Relaxed structures from a DFT study of interstitial Cu at the Sb core of the 30° Shockley partial in AlSb (F-43m)

They can include metastable forms and reference structures, such as a clean host or a free molecule. Learned potentials proposed many of the starting structures, and made any amorphous part.

The defect in the dipole's cell (Al288CuSb288), relaxed in r2SCAN:
577
Lattice="23.3494 -21.4254 1.0394 22.1577 21.4254 -0.9375 0 0 17.4789" pbc="T T T"
Sb 13.617 10.249 -0.398
Al 16.157 11.13 -0.262
Al 31.303 11.165 -0.33
Sb 18.732 6.683 -0.211
Sb 26.318 6.676 -0.177
Al 21.261 7.564 -0.175
Al 28.832 7.567 -0.236
Sb 21.236 10.241 -0.19
Sb 28.8 10.24 -0.241
Al 23.761 11.13 -0.185
Sb 16.185 13.812 -0.232
Al 18.724 14.697 -0.155
Al 26.289 14.704 -0.181
Sb 23.878 3.109 -0.09
Al 18.797 4.007 -0.138
Al 26.391 4.002 -0.116
Sb 23.768 13.807 -0.146
Sb 18.792 17.374 -0.06
Sb 26.332 17.381 -0.094
Al 16.471 0.448 0.03
Al 24.008 0.437 0.042
Al 21.33 18.281 -0.033
Sb 13.982 -0.467 0.111
Al 14.109 -3.139 0.283
Al 29.275 -3.118 0.256
Sb 31.916 -7.565 0.424
Sb 34.466 -3.912 0.419
Al 11.66 -6.739 0.469
Al 34.447 -6.618 0.526
Sb 11.631 -4.079 0.473
Sb 9.14 -7.603 0.641
Al 6.689 -3.127 0.782
Al 37.025 -3.07 0.913
Sb 6.806 -0.44 0.944
Al 4.322 0.469 1.025
Sb 44.88 -0.463 1.185
Al 42.387 0.449 1.247
Sb 4.623 3.135 1.321
Sb 37.194 -0.41 1.379
Al 7.198 3.992 1.398
Sb 7.25 6.678 1.499
Al 37.582 4.079 1.621
Sb 37.627 6.74 1.662
Al 9.801 7.539 1.7
Sb 12.432 3.065 1.838
Sb 35.076 3.257 1.815
Al 32.592 7.631 1.807
Sb 32.571 10.292 1.83
Al 12.348 11.168 1.762
Sb 14.912 6.678 1.87
Sb 30.1 6.685 1.94
Sb 17.433 10.245 1.936
Al 14.957 3.996 1.956
Al 30.165 4.009 2.007
Sb 22.529 6.672 2.017
Al 17.447 7.565 1.96
Al 25.05 7.559 2.008
Sb 25.017 10.232 1.996
Al 19.966 11.13 1.992
Al 27.535 11.12 1.953
Sb 19.984 13.809 2.031
Sb 27.525 13.79 1.99
Al 22.514 14.702 2.048
Sb 32.745 -0.455 2.121
Sb 20.077 3.114 2.067
Sb 27.659 3.11 2.072
Al 22.599 3.998 2.082
Sb 22.572 17.379 2.143
Al 25.1 18.289 2.115
Sb 25.31 -0.458 2.22
Al 20.216 0.443 2.228
Al 27.819 0.437 2.183
Sb 10.353 -0.65 2.333
Sb 17.701 -0.446 2.259
Al 12.735 0.428 2.298
Sb 20.401 -18.297 2.401
Al 22.923 -17.39 2.363
Sb 22.998 -14.714 2.447
Al 22.997 -6.687 2.45
Sb 22.935 -4.014 2.374
Al 17.862 -3.117 2.393
Al 25.457 -3.129 2.381
Al 17.978 -13.803 2.509
Al 25.527 -13.822 2.459
Sb 17.984 -11.132 2.534
Sb 25.553 -11.145 2.487
Al 28.088 -10.264 2.535
Al 20.501 -10.247 2.486
Sb 20.477 -7.573 2.464
Sb 28.079 -7.585 2.502
Al 15.415 -6.69 2.539
Sb 15.357 -4.017 2.48
Sb 30.569 -4.014 2.482
Al 33.094 -3.079 2.535
Al 30.611 -6.692 2.584
Al 35.055 0.719 2.626
Sb 33.172 -11.186 2.692
Al 12.931 -10.25 2.658
Sb 12.903 -7.579 2.671
Sb 35.718 -7.558 2.743
Al 10.398 -3.243 2.713
Al 7.878 -6.745 2.851
Sb 7.889 -4.09 2.932
Al 38.266 -6.704 2.982
Sb 38.325 -4.023 3.075
Al 40.887 -3.147 3.172
Sb 3.109 -0.453 3.224
Al 8.114 0.464 3.155
Al 0.609 0.456 3.298
Sb 41.145 -0.477 3.411
Al 38.649 0.397 3.518
Sb 8.481 3.1 3.601
Sb 38.806 3.097 3.756
Sb 11.075 6.613 3.922
Al 36.368 7.625 3.857
Al 11.069 3.907 3.951
Al 33.873 4.184 4.008
Sb 33.833 6.823 3.998
Al 13.609 7.549 4.031
Sb 13.615 10.246 3.973
Al 31.313 11.143 4.041
Al 28.837 7.571 4.13
Sb 28.801 10.242 4.128
Al 16.153 11.134 4.11
Sb 16.177 13.82 4.141
Sb 16.259 3.108 4.178
Sb 31.431 3.108 4.179
Al 18.79 3.999 4.235
Al 26.39 3.999 4.25
Sb 18.727 6.676 4.16
Sb 26.323 6.673 4.189
Al 21.257 7.56 4.195
Sb 21.234 10.237 4.179
Al 23.759 11.127 4.185
Sb 23.768 13.805 4.224
Al 18.717 14.698 4.218
Al 26.29 14.699 4.192
Al 31.527 0.412 4.33
Sb 23.879 3.108 4.274
Sb 18.777 17.377 4.321
Sb 26.337 17.378 4.28
Al 21.315 18.282 4.339
Sb 21.529 -0.452 4.402
Sb 29.028 -0.461 4.41
Al 16.426 0.441 4.446
Al 24.036 0.437 4.389
Sb 24.172 -18.29 4.541
Al 21.659 -3.124 4.545
Al 19.147 -17.399 4.6
Al 26.713 -17.389 4.552
Sb 26.79 -14.712 4.645
Al 21.739 -13.822 4.638
Sb 24.267 -7.58 4.642
Al 19.209 -6.687 4.646
Sb 19.147 -4.015 4.572
Sb 26.738 -4.025 4.588
Al 29.263 -3.124 4.631
Sb 13.912 -0.467 4.562
Sb 19.22 -14.72 4.677
Al 29.333 -13.832 4.713
Sb 21.759 -11.145 4.667
Sb 29.366 -11.147 4.733
Al 24.284 -10.256 4.667
Al 16.722 -10.248 4.725
Sb 16.697 -7.58 4.707
Al 26.796 -6.7 4.673
Al 14.099 -3.138 4.676
Sb 14.211 -11.142 4.811
Sb 31.92 -7.561 4.793
Sb 34.484 -3.91 4.783
Al 31.907 -10.258 4.851
Al 11.645 -6.718 4.889
Al 34.453 -6.617 4.892
Sb 11.611 -4.045 4.931
Sb 9.137 -7.618 5.017
Al 6.703 -3.152 5.157
Al 35.11 0.719 5.242
Al 37.064 -3.103 5.262
Sb 6.895 -0.47 5.338
Al 4.397 0.461 5.415
Sb 44.831 -0.46 5.561
Al 42.329 0.449 5.644
Sb 37.422 -0.477 5.725
Sb 4.63 3.134 5.695
Al 7.19 4.014 5.774
Sb 7.248 6.694 5.871
Al 37.606 4.083 5.952
Sb 37.633 6.742 6.018
Sb 35.117 3.235 6.138
Al 9.799 7.546 6.071
Al 12.347 11.171 6.132
Sb 12.397 3.038 6.22
Sb 14.9 6.658 6.243
Al 32.585 7.631 6.212
Sb 32.571 10.287 6.218
Al 14.943 3.971 6.329
Al 30.154 4.01 6.345
Sb 30.093 6.685 6.31
Al 17.438 7.554 6.33
Sb 17.428 10.235 6.303
Al 27.535 11.114 6.325
Sb 20.089 3.115 6.433
Sb 27.65 3.108 6.44
Al 22.609 4 6.45
Sb 22.534 6.673 6.385
Al 25.054 7.558 6.374
Sb 25.017 10.231 6.366
Al 19.962 11.122 6.361
Sb 19.982 13.8 6.398
Sb 27.522 13.784 6.366
Al 22.51 14.696 6.416
Sb 32.96 -0.394 6.477
Sb 22.566 17.374 6.506
Al 25.091 18.286 6.482
Sb 17.781 -0.459 6.59
Sb 25.28 -0.463 6.6
Al 20.274 0.446 6.574
Al 27.778 0.435 6.579
Al 22.914 -17.389 6.734
Sb 22.932 -4.017 6.743
Sb 20.388 -18.296 6.774
Sb 22.994 -14.713 6.817
Al 25.524 -13.818 6.828
Sb 20.476 -7.575 6.833
Al 22.996 -6.69 6.819
Sb 15.392 -4.043 6.835
Sb 30.593 -3.991 6.846
Al 17.89 -3.131 6.755
Al 25.452 -3.133 6.752
Al 12.661 0.411 6.791
Al 17.983 -13.802 6.873
Sb 17.985 -11.133 6.901
Sb 25.555 -11.14 6.856
Al 28.09 -10.257 6.908
Al 20.501 -10.247 6.854
Sb 28.088 -7.576 6.873
Al 15.436 -6.714 6.902
Al 33.124 -3.044 6.892
Al 12.946 -10.304 7.015
Sb 12.941 -7.651 7.011
Al 30.623 -6.675 6.951
Sb 33.171 -11.182 7.062
Sb 35.713 -7.556 7.115
Al 7.876 -6.761 7.226
Al 10.384 -3.281 7.207
Sb 7.869 -4.103 7.328
Al 38.259 -6.7 7.362
Sb 38.306 -4.017 7.471
Al 40.864 -3.135 7.551
Sb 3.094 -0.454 7.563
Al 0.606 0.462 7.637
Al 8 0.474 7.612
Sb 10.376 -0.669 7.844
Sb 41.05 -0.456 7.82
Al 38.544 0.476 7.97
Sb 8.462 3.109 7.975
Sb 38.784 3.151 8.138
Al 36.373 7.598 8.227
Al 11.06 3.916 8.332
Sb 11.068 6.619 8.294
Sb 13.613 10.246 8.341
Al 33.87 4.056 8.353
Sb 33.858 6.725 8.358
Al 13.607 7.549 8.401
Al 31.301 11.145 8.414
Sb 16.282 3.11 8.541
Sb 31.393 3.133 8.539
Sb 18.734 6.683 8.528
Al 28.831 7.558 8.504
Sb 21.233 10.239 8.549
Sb 28.797 10.23 8.5
Al 16.154 11.127 8.478
Sb 16.182 13.81 8.507
Al 31.607 0.47 8.62
Sb 23.881 3.108 8.647
Al 18.805 4.009 8.599
Al 26.393 4 8.622
Sb 26.317 6.672 8.562
Al 21.263 7.564 8.563
Al 23.759 11.125 8.555
Sb 23.76 13.801 8.595
Al 18.72 14.695 8.583
Al 26.28 14.693 8.564
Sb 29.099 -0.452 8.747
Sb 18.784 17.373 8.678
Sb 26.306 17.368 8.653
Al 21.319 18.281 8.704
Sb 21.524 -0.454 8.783
Al 24.026 0.436 8.773
Al 16.576 0.451 8.774
Sb 24.171 -18.287 8.908
Al 26.711 -17.385 8.922
Sb 19.154 -4.021 8.947
Al 21.663 -3.126 8.918
Sb 14.119 -0.496 8.858
Al 19.144 -17.391 8.975
Sb 19.216 -14.713 9.049
Sb 26.787 -14.709 9.012
Al 21.736 -13.819 9.009
Sb 21.759 -11.142 9.037
Al 24.284 -10.253 9.037
Sb 24.27 -7.576 9.012
Al 19.211 -6.694 9.019
Al 26.8 -6.693 9.042
Sb 26.745 -4.016 8.956
Al 14.149 -3.177 9.032
Al 29.274 -3.119 8.995
Al 29.332 -13.836 9.092
Sb 29.364 -11.15 9.107
Al 16.72 -10.262 9.097
Sb 16.7 -7.592 9.082
Sb 14.21 -11.166 9.189
Al 31.904 -10.258 9.223
Sb 31.915 -7.562 9.164
Al 11.694 -6.87 9.234
Sb 34.466 -3.911 9.158
Al 34.447 -6.616 9.266
Sb 11.717 -4.242 9.258
Sb 9.142 -7.626 9.389
Al 6.656 -3.144 9.533
Al 37.025 -3.068 9.651
Sb 6.702 -0.456 9.729
Al 4.25 0.484 9.803
Sb 44.862 -0.462 9.91
Al 42.374 0.452 9.979
Sb 37.195 -0.408 10.115
Sb 4.611 3.142 10.072
Al 7.19 3.993 10.166
Sb 7.244 6.678 10.251
Al 37.581 4.079 10.361
Sb 37.626 6.739 10.405
Al 9.796 7.542 10.447
Al 32.591 7.619 10.548
Al 12.346 11.169 10.502
Sb 12.448 3.066 10.569
Sb 35.075 3.256 10.555
Sb 14.916 6.678 10.608
Sb 32.575 10.277 10.573
Al 14.976 3.998 10.692
Al 30.163 4.004 10.748
Sb 30.098 6.679 10.681
Al 17.451 7.567 10.699
Al 25.055 7.562 10.747
Sb 17.432 10.245 10.675
Sb 25.02 10.235 10.736
Al 19.965 11.129 10.732
Al 27.539 11.121 10.693
Sb 27.531 13.792 10.73
Sb 10.44 -0.681 10.799
Sb 20.091 3.118 10.804
Sb 27.658 3.108 10.812
Al 22.609 4.003 10.819
Sb 22.535 6.676 10.755
Sb 19.978 13.807 10.771
Al 22.506 14.698 10.789
Sb 32.743 -0.455 10.862
Al 27.818 0.435 10.924
Sb 22.552 17.374 10.882
Al 25.074 18.284 10.857
Sb 17.793 -0.456 10.986
Sb 25.308 -0.458 10.963
Al 12.84 0.436 10.987
Al 20.281 0.449 10.962
Sb 20.395 -18.295 11.14
Al 22.916 -17.386 11.103
Sb 22.937 -4.014 11.116
Al 17.899 -3.13 11.129
Al 25.458 -3.129 11.122
Sb 22.993 -14.71 11.187
Al 17.978 -13.805 11.25
Al 25.523 -13.819 11.199
Sb 25.55 -11.142 11.227
Al 20.501 -10.248 11.226
Sb 20.479 -7.575 11.207
Sb 28.077 -7.583 11.244
Al 22.998 -6.688 11.19
Sb 15.405 -4.046 11.217
Sb 30.567 -4.013 11.222
Sb 17.984 -11.135 11.276
Al 28.085 -10.262 11.28
Al 15.441 -6.718 11.275
Al 30.61 -6.69 11.325
Al 33.093 -3.078 11.275
Sb 33.169 -11.184 11.433
Al 12.953 -10.32 11.401
Sb 12.954 -7.671 11.415
Al 10.429 -3.303 11.393
Al 35.055 0.718 11.367
Sb 35.717 -7.558 11.482
Al 7.885 -6.74 11.592
Al 38.265 -6.704 11.721
Sb 7.896 -4.077 11.672
Sb 38.323 -4.023 11.814
Al 8.147 0.412 11.845
Al 40.883 -3.146 11.911
Sb 3.029 -0.458 11.967
Al 0.55 0.464 12.037
Sb 41.142 -0.476 12.149
Al 38.646 0.398 12.259
Sb 8.516 3.056 12.332
Sb 38.802 3.098 12.499
Al 36.372 7.615 12.609
Al 11.095 3.901 12.697
Al 33.873 4.182 12.75
Sb 11.08 6.609 12.657
Sb 33.834 6.82 12.741
Sb 13.615 10.248 12.711
Al 13.613 7.551 12.768
Al 16.154 11.135 12.849
Al 31.314 11.144 12.778
Sb 16.28 3.117 12.912
Sb 31.431 3.107 12.921
Sb 18.736 6.683 12.898
Sb 26.324 6.674 12.93
Al 21.264 7.565 12.934
Al 28.837 7.571 12.871
Sb 21.237 10.241 12.918
Sb 28.803 10.242 12.867
Al 23.762 11.129 12.924
Sb 16.175 13.82 12.881
Al 26.289 14.701 12.928
Sb 23.88 3.11 13.016
Al 18.806 4.009 12.97
Al 26.391 4 12.991
Sb 23.768 13.806 12.962
Al 18.715 14.698 12.959
Sb 26.331 17.377 13.01
Al 24.042 0.439 13.139
Al 31.525 0.411 13.072
Al 16.512 0.452 13.136
Sb 18.772 17.377 13.062
Al 21.308 18.282 13.083
Sb 14.034 -0.471 13.217
Sb 21.537 -0.45 13.162
Sb 29.025 -0.461 13.154
Sb 24.159 -18.286 13.282
Al 19.144 -17.397 13.341
Al 26.701 -17.382 13.3
Sb 19.157 -4.015 13.324
Sb 26.736 -4.022 13.331
Al 21.666 -3.122 13.291
Sb 19.218 -14.718 13.42
Sb 26.783 -14.706 13.386
Al 21.736 -13.82 13.38
Sb 21.756 -11.143 13.41
Al 24.281 -10.254 13.409
Sb 24.265 -7.578 13.385
Al 19.214 -6.688 13.392
Al 26.794 -6.697 13.415
Al 14.128 -3.148 13.385
Al 29.261 -3.124 13.373
Al 29.331 -13.837 13.465
Sb 29.365 -11.15 13.477
Al 16.725 -10.251 13.472
Sb 16.703 -7.583 13.46
Sb 31.919 -7.562 13.533
Sb 34.483 -3.91 13.523
Sb 14.219 -11.156 13.577
Al 31.905 -10.258 13.593
Al 11.675 -6.77 13.585
Al 34.453 -6.617 13.632
Sb 11.66 -4.113 13.601
Sb 9.148 -7.618 13.752
Al 6.687 -3.126 13.889
Al 37.064 -3.103 14.003
Sb 6.816 -0.441 14.039
Al 35.112 0.718 13.982
Al 4.331 0.471 14.127
Sb 44.812 -0.46 14.313
Al 42.315 0.45 14.39
Sb 4.628 3.134 14.429
Sb 37.425 -0.477 14.468
Al 7.212 3.968 14.513
Sb 7.256 6.661 14.607
Al 37.606 4.083 14.7
Sb 37.634 6.743 14.773
Al 9.802 7.535 14.809
Sb 10.324 -0.612 14.86
Sb 12.444 3.057 14.948
Sb 35.117 3.234 14.88
Al 12.346 11.168 14.872
Sb 14.915 6.678 14.978
Al 32.585 7.637 14.952
Sb 17.434 10.245 15.042
Sb 32.572 10.294 14.958
Al 14.966 3.996 15.064
Al 30.154 4.012 15.086
Sb 22.536 6.676 15.125
Sb 30.094 6.688 15.051
Al 17.449 7.566 15.067
Al 25.056 7.563 15.114
Sb 25.022 10.237 15.105
Al 19.968 11.128 15.1
Al 27.54 11.126 15.062
Sb 19.986 13.805 15.137
Sb 27.533 13.798 15.098
Sb 32.961 -0.395 15.217
Sb 20.087 3.118 15.176
Sb 27.65 3.11 15.182
Al 22.608 4.002 15.191
Al 22.513 14.699 15.155
Sb 22.571 17.376 15.245
Al 25.096 18.286 15.217
Sb 17.756 -0.448 15.347
Al 20.257 0.448 15.327
Al 27.776 0.437 15.324
Sb 25.277 -0.461 15.352
Al 12.714 0.405 15.369
Sb 20.383 -18.297 15.515
Al 22.908 -17.387 15.477
Sb 22.93 -4.015 15.492
Al 17.881 -3.121 15.497
Al 25.45 -3.131 15.496
Sb 22.991 -14.711 15.559
Al 17.983 -13.799 15.618
Al 25.521 -13.816 15.571
Sb 25.554 -11.138 15.596
Al 28.09 -10.256 15.648
Al 20.5 -10.245 15.6
Sb 20.474 -7.572 15.582
Sb 28.088 -7.574 15.613
Al 15.429 -6.697 15.643
Al 22.994 -6.688 15.564
Sb 15.38 -4.025 15.58
Sb 30.594 -3.991 15.587
Al 33.124 -3.044 15.632
Sb 17.984 -11.13 15.65
Al 30.623 -6.675 15.692
Sb 33.171 -11.19 15.8
Al 12.943 -10.281 15.766
Sb 12.931 -7.623 15.764
Al 10.381 -3.145 15.772
Sb 35.713 -7.558 15.855
Al 7.887 -6.729 15.954
Sb 7.894 -4.067 16.041
Al 38.259 -6.701 16.103
Sb 38.306 -4.018 16.212
Al 40.864 -3.136 16.295
Sb 3.088 -0.455 16.301
Al 8.184 0.422 16.26
Al 0.603 0.461 16.383
Sb 41.051 -0.458 16.571
Al 38.546 0.473 16.715
Sb 8.502 3.073 16.711
Sb 38.786 3.147 16.882
Sb 11.08 6.614 17.028
Al 36.368 7.617 16.974
Al 11.08 3.908 17.06
Al 33.871 4.061 17.093
Sb 33.858 6.732 17.099
Al 13.612 7.553 17.137
Cu 10.101 -0.845 17.335
Sb 16.27 3.116 17.284
Sb 31.395 3.135 17.278
Al 31.609 0.472 17.359
Sb 21.499 -0.451 17.539
Sb 29.102 -0.451 17.487
Sb 24.173 -18.288 17.644
Al 19.145 -17.392 17.719
Al 26.714 -17.386 17.657
Sb 19.136 -4.01 17.695
Sb 26.747 -4.016 17.696
Al 21.649 -3.122 17.662
Sb 19.218 -14.714 17.791
Sb 26.79 -14.71 17.75
Al 21.737 -13.819 17.752
Al 29.338 -13.843 17.82
Sb 29.367 -11.155 17.84
Sb 21.761 -11.142 17.779
Al 24.285 -10.253 17.778
Al 16.713 -10.247 17.841
Sb 16.685 -7.575 17.83
Sb 24.272 -7.576 17.753
Al 19.2 -6.684 17.763
Al 26.801 -6.692 17.781
Sb 14.2 -11.14 17.944
Al 31.906 -10.262 17.959
